DFT results

Task: estimate the HISS result for B on Si's site with added H near the interface of nitrided SiO2 on 4H-SiC(11-20) (1.9 Å into the 4H-SiC from interface 1) (remark: one site in one model; not checked against measurements).
Answer: defect passivation energy (products minus reactants) for a molecular H2 reservoir, with E_F midway between the VBM and CBM of 4H-SiC -1.08 eV

Task: estimate the r2SCAN result for a Si vacancy with added H near the interface of SiO2 on Si(001) (model 2) (2.7 Å into the Si from interface 1) (remark: one site in one model; includes a wider rearrangement of the stack; not checked against measurements).
Answer: E(products) − E(reactants) for passivation by atom exchange with molecular H2, with ε_F at silicon midgap -0.65 eV